LDA gives B1 lead monoselenide (-2.4% [111] uniaxial strain) an energy relative to the unstrained cell of 2.475 meV/atom and a uniaxial stress, positive in tension of -1.144 GPa.